First-principles data

Within r²SCAN+rVV10, a short-circuited RuAl(110)/Hf0.5Zr0.5O2(001)/RuAl(110) capacitor with a ferroelectric Pca2_1 film (8 cation planes thick, ordered alloy, CsCl-type RuAl strained to fit the film, abrupt single-domain model, polarization counted from cubic fluorite, with 1/2 N added for each outermost cation at its top interface, polarized away from the top interface, at the interface that the polarization points away from) (remark: not checked against measurements) is found to have a N_contacts/A for Hf(film)–Al(electrode) of 5.0 per nm², a closest Hf(film)···Al(electrode) contact of 3.05 angstrom, a mean interfacial bond length between film Hf and electrode Al of 3.20 angstrom, a N_contacts/A for Zr(film)–Ru(electrode) of 5.0 per nm², a closest Zr(film)···Ru(electrode) contact of 3.10 angstrom and a mean interfacial bond length between film Zr and electrode Ru of 3.32 angstrom.